{"formula": "intermetallic Ca2ZnBi2", "sg": "Cmc2_1", "xc": "HSE06 + spin-orbit coupling", "undoped Seebeck coefficient with scattering by density of states (300 K) [μV/K]": -7, "undoped Seebeck coefficient with scattering by density of states (600 K) [μV/K]": -3, "undoped Seebeck coefficient with scattering by density of states (900 K) [μV/K]": 0}